Simulation summary

Calculations on the reaction RuCp2* → Ru(cyclo[CCHCHCHCH])(Cp)* + H* on Ru(10-15) precovered with 11.8 H per nm² (simulation cell of 1.69 nm² in the surface plane) with rev-vdW-DF2 (remark: this method missed its lab check on clean surfaces' barriers; an adsorbate's ring lies on the surface, and has nearly left its metal) yield a transition-state energy relative to the adsorbed reactant of 0.47 eV.

Calculations on the decomposition of surface-bound NH3 to surface-bound NH2 and H on Rh(111) with 3.0 coadsorbed PF3 per nm² (simulation cell of 1.01 nm² in the surface plane) with r2SCAN+rVV10//rev-vdW-DF2 (remark: the same calculation in rev-vdW-DF2 missed its lab check on clean surfaces' barriers; the slab's lower magnetic state isn't used) yield a transition-state energy relative to the adsorbed reactant of 1.43 eV, an activation barrier for the back reaction starting from separately adsorbed products of 1.30 eV and a ΔETS relative to the clean surface (gas-phase reference for both) of -0.08 eV.

Calculations on N2O(ads) → NO(ads) + N(ads) on Mo(110) at a Cl precoverage of 8.9 nm⁻² (simulation cell of 1.12 nm² in the surface plane) with r2SCAN+rVV10//rev-vdW-DF2 (remark: the same calculation in rev-vdW-DF2 missed its lab check on clean surfaces' barriers; the layer rearranges into a higher form than its reference, and a lower one may exist; an adsorbed state may be short-lived) yield a transition-state energy relative to the adsorbed reactant of 0.57 eV.

With rev-vdW-DF2, we obtain for IrF6(ads) → IrF5(ads) + F(ads) on Ir(111) at a Zn precoverage of 15.5 nm⁻² (simulation cell of 1.03 nm² in the surface plane) (remark: this method missed its lab check on clean surfaces' barriers) a transition-state energy relative to the adsorbed reactant of 0.19 eV and an apparent activation energy relative to the gas-phase reactant of -3.42 eV.